Calculated properties

Compound & Space group & Functional & Calculated bandgap [eV] & measured \\
\hline
BaTiO3 (BTO) & P2_1/m & hybrid DFT (HSE06) & 5.63 & BaTiO3 (perovskite, P4mm): band gap = 3.3 eV (approximate) \\